First-principles data

Si substituting for Co at the coincidence interface of B20 CoSi(001) with TiN(001), one antisite in an interface area of 0.77 nm², surface-cell ratio 4:9, relative rotation 0°, mismatch accommodated in TiN (-2.4%, -2.4%) by RPBE (remark: not checked against measurements; an idealized interface, with no sites tried inside the TiN; the interface was relaxed in a higher electronic state) → energy of the solute at its most stable segregation site minus that on a substitutional site in bulk CoSi -1.99 eV
substitutional As on the Si site at the CSL interface of B20-type CoSi(001) against O-terminated α-quartz SiO2(0001), solute on an Si site 1.0 Å from the interface, one per 1.54 nm², 8:7 cell match, 0° rotation, SiO2 strain 2.9% and 1.8% by r²SCAN (remark: not checked against measurements; an idealized interface, with no sites tried inside the SiO2; the partner has distorted; the host has moments that may be an artifact; the interface was relaxed in a higher electronic state) → solute binding energy relative to a substitutional site in bulk CoSi, negative if bound -0.75 eV
S substituting for Co at the coincidence interface of B20 CoSi(001) with Ta-terminated WC-type TaN(0001), on the most open Co position, 1 solute per 1.54 nm², 8:21 surface-cell ratio, 0° in-plane rotation, TaN under -0.5% and -1.5% strain by r²SCAN (remark: not checked against measurements; an idealized interface, with no sites tried inside the TaN; the host has moments that may be an artifact; the interface was relaxed in a higher electronic state; the solute relaxes over 1 Å off that site) → solute binding energy relative to a substitutional site in bulk CoSi, negative if bound -2.79 eV